Calculated properties

| Crystal | Symmetry | Theory | Result |
|---|---|---|---|
| NaLiOsBr6 | P-31c | r²SCAN+rVV10 | ab-plane effective electron mass 12 m_e; electron mass parallel to the c-axis 5.7 m_e |
| MgCdPo2 | R3m | r²SCAN+rVV10 | ab-plane effective electron mass 0.055 m_e; electron mass parallel to the c-axis 0.068 m_e |
| C24H22O4 | P-1 | r²SCAN+rVV10 | me* at 17° from the (010) plane normal 1.7 m_e; electron effective mass me* at 12° from c 5.1 m_e; me* at 8° from the (100) plane normal 20 m_e |
| C10H8N6O4Tl2 | P2_1/c | r²SCAN+rVV10 | conduction-band effective mass at 3° from the a axis 2.4 m_e; me* (3° from c*) 17 m_e; electron m* (∥ b) 20 m_e |
| C16H12Cl3NO3 | P-1 | r²SCAN+rVV10 | electron effective mass me* at 13° to [110] 40 m_e |
| Mg2InNbN4 | Pmn2_1 | r2SCAN meta-GGA | a-axis electron effective mass 0.91 m_e; electron mass parallel to the c-axis 1.3 m_e; electron m* (∥ b) 2.2 m_e |
| Ca3V2O7 | Cm | r²SCAN+U | me* (43° from c*) 2.0 m_e; electron m* (∥ b) 2.9 m_e; conduction-band effective mass at 43° from the a axis 22 m_e |
| Na2SrCeO4 | P2/m | r2SCAN meta-GGA | electron m* (∥ b) 10 m_e |
| K2MnHfSe4 | P2/m | r²SCAN+rVV10 | electron m* (∥ b) 0.22 m_e; effective mass of electrons in the [101] direction 1.1 m_e; electron effective mass me* at 8° to [10−1] 29 m_e |
| CsNaU2O7 | P4/mmm | r2SCAN meta-GGA | ab-plane effective electron mass 19 m_e |
| Li2ZnRhF8 | Cmmm | r2SCAN meta-GGA | a-axis electron effective mass 18 m_e; electron m* (∥ b) 34 m_e |
| InTeCl | P2_1/c | r²SCAN+rVV10 | me* (3° from c*) 0.84 m_e; electron m* (∥ b) 1.4 m_e; conduction-band effective mass at 3° from the a axis 3.2 m_e |